ScInGa2O6 (P-3m1, no. 164) by LDA -> electron effective mass m* 0.30 m0